Computed values

HSE06 predicts that tetrataenite (NiFe) has a calculated band gap Eg of 0.00 eV.